DFT results

1. unsupported (111) nanosheet comprising 10 cationic layers of orthorhombic Pca21-HfO₂, polar axis c, with 4 H2O taken up on each face and 1 × (H⁺ taken off on the positive face and H⁺ added on the negative face) per 45 Å² cell: r²SCAN+rVV10 (remark: not checked against measurements; some molecules are loosely bound and turn easily; sensitive to the arrangement of H; the k-mesh can miss a band edge) IE (positive polar face) 6.16 eV, ionization potential (IP) of the negative polar face 4.83 eV
2. a-SiO₂ carrying 2.1 trimethylsilyloxy groups and 2.1 OH per square nanometre, surface Si atom (bonded to O and 2 C, and to O of the adsorbate; 1.5 Å below the adsorbate-free surface's top heavy atom) beside reacted 2,2,6,6-tetramethyl-3,5-heptanedione (enol) (turned into C12H23O2 (with CH3 from the slab, on Si)), coverage 0.69 per nm²: HSE06 ΔSCF on r²SCAN+rVV10 geometries (remark: its lab check passed, but had no case like this; one small patch, and a learned potential made the glass; the surface is metastable, as it has a lower form; other products may be lower) E_B(Si 2p3/2) (adsorbate-free surface E_vac = 0, calibrated to one experimental line) 106.26 eV, ΔE_B(Si 2p3/2) relative to the substrate line -2.17 eV
3. body-centered cubic Nb, Va_Nb-mediated In_Nb diffusion, path: the lowest for long-range travel: RPBE (remark: a rival form or path lies close; the same calculation in PBEsol missed its lab check) lowest principal value of the elastic dipole difference, saddle point minus orientation-averaged ground state (positive = expansive) -3.9 eV, intermediate principal value of the saddle-point elastic dipole tensor relative to the orientation-averaged ground state (positive = expansive) 2.1 eV, largest eigenvalue of ΔP_ij = P_ij(saddle) − ⟨P_ij(ground state)⟩ averaged over orientations (positive for lattice expansion) 2.2 eV
4. InF₃ (01-12), reaction In* + 3 F* + 2 H2O(g) → In vacancy + InF(OH)2(g) + 2 HF(g) at a top In atom (originally bonded to 6 F), 1.17 nm² cell: r²SCAN+rVV10 (remark: this method missed its lab check on which materials etch) ΔE_rxn per atom removed (overall reaction) 5.59 eV